Simulation summary

According to r²SCAN+rVV10, SbSiTe3 [R-3] has an average Bader volume of Sb of 25.7 Å³, an average Bader volume of Si of 16.4 Å³ and an average Bader volume of Te of 40.0 Å³.

At the r²SCAN level, Ni5Zn2GeB2 [P4/mbm] shows an average Bader volume of Ni of 10.8 Å³, an average Bader volume of Zn of 10.8 Å³, an average Bader volume of Ge of 13.7 Å³ and an average Bader volume of B of 7.5 Å³.

According to r²SCAN+U, CuFeAtO6 [P4_2nm] has an average Bader volume of Cu of 7.9 Å³, an average Bader volume of Fe of 7.5 Å³, an average Bader volume of At of 12.8 Å³ and an average Bader volume of O of 12.4 Å³.

At the r²SCAN level, Fe3NiRh2 [Cmmm] shows an average Bader volume of Fe of 10.6 Å³, an average Bader volume of Ni of 12.6 Å³ and an average Bader volume of Rh of 16.3 Å³.

According to r²SCAN, HfIr [P2_1/m] has an average Bader volume of Hf of 12.6 Å³ and an average Bader volume of Ir of 22.6 Å³.

According to r²SCAN, Mg8In5Ga [I-4] has an average Bader volume of Mg of 8.8 Å³, an average Bader volume of In of 43.4 Å³ and an average Bader volume of Ga of 39.2 Å³.

At the r²SCAN+rVV10 level, Na6At5Cl [C2/m] shows an average Bader volume of Na of 10.4 Å³, an average Bader volume of At of 59.4 Å³ and an average Bader volume of Cl of 41.2 Å³.

According to r²SCAN, RbLiTiO3 [Cmcm] has an average Bader volume of Rb of 21.8 Å³, an average Bader volume of Li of 3.4 Å³, an average Bader volume of Ti of 7.5 Å³ and an average Bader volume of O of 15.5 Å³.